Q: What does r²SCAN give for the (001) surface of Ca4Ni4Ge3 in Cmcm (ending in CaGe over Ca)?
A: The WF is 3.17 eV.

Task: estimate the r²SCAN result for a neutral P vacancy in Zn4P6ON12 in I-43m (P-rich).
Answer: ΔE$_f$ without atomic relaxation 13.21 eV and change in total magnetic moment 1 Bohr magnetons

Task: estimate the r2SCAN with HSE06 band edges result for interstitial H in monoclinic B$_6$F$_2$Li$_2$O$_9$ in Cc (in the growth regime where the defect forms most readily).
Answer: E$_f$(q = +1, E$_F$ = E$_{VBM}$) -2.21 eV and E$_f$(q = -1, E$_F$ = E$_{VBM}$) 6.56 eV

Task: estimate the r2SCAN with HSE06 band edges result for an O vacancy in orthorhombic perovskite AlO$_3$Sc (on the 8d position, fractional coordinates 0.19, 0.56, 0.69).
Answer: no-phonon line energy for hole trapping by the defect in charge state +1 3.32 eV, relaxation energy for hole capture in charge state +1 1.17 eV, average phonon energy for hole capture in charge state +1 66 meV, lower bound on the electron–phonon coupling strength (Huang–Rhys S) for hole capture at defect charge +1 17.8, classical barrier for nonradiative hole capture in charge state +1 0.99 eV and emission peak energy for radiative hole capture in charge state +1 2.15 eV

Q: What does r2SCAN+rVV10 with HSE06 band edges give for Te on Cd's site in defect chalcopyrite CdAl2Te4 in I-4 (remark: further charges may be stable)?
A: The ε(+2/+1) − E$_v$ is 0.23 eV, the E$_c$ − ε(+2/+1) is 2.34 eV, the ε(+1/0) − E$_v$ is 0.72 eV, the E$_c$ − ε(+1/0) is 1.85 eV, the ε(0/-2) − E$_v$ is 1.60 eV and the E$_c$ − ε(0/-2) is 0.97 eV.

Q: What does r2SCAN with HSE06 band edges give for Pb on Bi's site in BiGaTeO6 in P312?
A: The ε(+1/0) − E$_v$ is 0.78 eV, the E$_c$ − ε(+1/0) is 2.81 eV, the ε(0/-1) − E$_v$ is 1.01 eV and the E$_c$ − ε(0/-1) is 2.58 eV.

Q: What does r2SCAN+rVV10 give for Ba2PtAl in R3m?
A: The exfoliation energy per unit area is 35.4 meV/Å², the per-atom exfoliation energy is 149 meV/atom, the Fermi-level DOS of the isolated layer is 0.93 per eV per atom, the monolayer work function is 2.46 eV and the monolayer thickness between outermost atomic centers is 4.25 Å.

Task: estimate the r²SCAN result for the (101) surface of ErVO4 in I41/amd (ending in Er over 2 O).
Answer: surface relaxation Δz of the outer Er atoms (relative to the slab center, outward positive) -0.37 Å

Task: estimate the HSE result for the (02$\bar{2}$1) surface of rhombohedral Ca$_3$MnNiO$_6$ in R$\bar{3}$c (top layer O (out of CaNiO$_2$), then O and Ca, from the bulk band edges).
Answer: ionization potential 6.13 eV

Task: estimate the DD-RSH-CAM result for interstitial Ge in tetragonal Er$_2$Ge$_2$O$_7$ (remark: further charges may be stable; 4f levels left out).
Answer: ε(+4/+2) − E$_v$ 3.79 eV, E$_c$ − ε(+4/+2) 3.77 eV, ε(+2/0) − E$_v$ 5.44 eV and E$_c$ − ε(+2/0) 2.11 eV

Task: estimate the r2SCAN with HSE06 band edges result for Li substituting for Sr in orthorhombic O$_5$PdSr$_2$Zn in Cmc2$_1$ (Wyckoff position 4a (0, 0.1, 0)).
Answer: ε(+1/-1) − E$_v$ 0.77 eV and E$_c$ − ε(+1/-1) 1.15 eV

Task: estimate the r2SCAN with HSE06 band edges result for Dy substituting for Ag in 2H delafossite AgCoO$_2$ (in the growth regime where the defect forms most readily) (remark: further charges may be stable).
Answer: energy of defect formation with the Fermi level at the gap centre 4.90 eV